First-principles data

formula	case	functional	remark	result
amorphous SiO2	one N2 molecule, at one cell's bottleneck, in a ring of 9 Si and 9 O atoms, centred 2.58 Å from the nearest atom of the undisturbed glass, closest contact N to O 2.75 Å	r2SCAN on r2SCAN+rVV10 geometries	not checked against measurements; a learned potential made the glass	E_a for permeation (highest transition state on the easiest route through the glass vs. the free gas) 0.26 eV; activation energy for diffusion, from the most stable site to the top of the easiest path through the glass 0.33 eV
amorphous InGaZnO₄ generated with a cooling rate of 3 K/ps	O atom (bonded to 1 In, 1 Ga and 1 Zn; to 1 In, 2 Ga and 1 Zn without the defect; 3.65 Å from the defect) at an O vacancy (charge +2; the missing O was bonded to 1 In, 1 Ga and 2 Zn; nearest metals Zn at 1.8 Å, Zn at 1.8 Å, Ga at 2.7 Å, In at 3.0 Å and Zn at 3.0 Å)	r2SCAN	not checked against measurements; a learned potential made the glass; includes a lasting rearrangement of the glass; without the cell's charged background, about 0.2 eV higher per unit of positive charge; with the core hole its sign may differ	initial-state O 1s core-level shift (CLS) from the mean O binding energy in the defect-free film 0.43 eV; defect-induced initial-state shift in the O 1s binding energy of the same atom -0.04 eV
bare Ru(0001) surface	reaction Ru(tmm)(CO)3 → Ru(tmm)(CO)3* (between the inhibitors; Ru(tmm)(CO)3 = tricarbonyl(trimethylenemethane)ruthenium) at a full inhibitor layer of thiophene (bound by thiophene → C4H4S*; 2.5 per nm²), less one molecule per cell,, 1.57 nm² periodic slab, gas held at 10 Pa	transition-state theory on optB88-vdW//r2SCAN+rVV10	not checked against measurements; from a constrained structure, not a true saddle; the top may be a constrained point on the way into the layer; with estimated vibrations	log10 of the rate constant from the adsorbed state in s⁻¹ at 250 °C 8.8
bare monoclinic HfO2(001)	S atom (in C2H5S; bonded to C, and to 2 Hf of the surface) of reacted EtSH (split into C2H5S (on Hf) and H (on O)), coverage 0.95 per nm²	HSE06 ΔSCF on r2SCAN+rVV10 geometries	not checked against measurements; the surface is metastable, as it has a lower form; other products may be lower	S 2p3/2 BE shift from S bonded to H and C in ethyl mercaptan vapor -1.83 eV